hydroxylated m-HfO2(-111) slab with 2.3 singly coordinated and 2.3 bridge-bonded OH groups per nm² of surface, P atom (bonded to 3 Cl) of intact adsorbed PCl3, coverage 0.76 per nm²
functional: r²SCAN ΔSCF on r²SCAN+rVV10 geometries
remark: not checked against measurements; at best metastable, as a reacted form is lower; less sure, as electrons probably drifted into a level that the hole pulls down
shift in P 2p3/2 core ionisation energy relative to phosphorus attached to 3 Cl in PCl3 gas: -1.03 eV
electronic relaxation part of the phosphorus 2p3/2 XPS shift, referenced to P attached to 3 Cl in PCl3 vapour: -1.45 eV